Calculated properties

According to MACE-MPA-0 (machine-learned potential), a neutral O interstitial in BaIr2 in P4332 (24-atom cell, Ir-rich) has a defect formation enthalpy ΔH<sub>f</sub> of -2.16 eV.
According to DFT (LDA), the neutral point defect V<sub>Cl</sub> (site 2 of 2) in Na<sub>2</sub>AgPbCl<sub>6</sub> in No. 146 (30 atoms per supercell, pure elements as reference) (remark: doubtful: it includes the strain energy of another functional's geometry) has a defect formation enthalpy ΔH<sub>f</sub> of 1.18 eV.
According to DFT-PBEsol, the neutral point defect V<sub>F</sub> (5-fold site) in rubidium hexafluorogermanate in No. 186 (36 atoms per supercell, pure elements as reference) has a defect formation enthalpy ΔH<sub>f</sub> of 4.99 eV.
According to r²SCAN-L, the neutral point defect Ca<sub>Sn</sub> in Ca<sub>4</sub>SnP in No. 123 (24 atoms per supercell, pure elements as reference) (remark: doubtful: it includes the strain energy of another functional's geometry) has a defect formation enthalpy ΔH<sub>f</sub> of 5.44 eV.